{"formula": "m-phase Hf0.5Zr0.5O2 (P21/c), W dopant at 12.5% of cation sites, compensating cation vacancies at 6.25% of cation sites", "case": "stress-free, one quasi-random Zr14Hf12W4O64 cell", "xc": "LDA", "remark": "not checked against measurements; the polar phase is strongly distorted", "energy relative to the polar o-phase (Pca2_1) [meV per formula unit]": -77.3}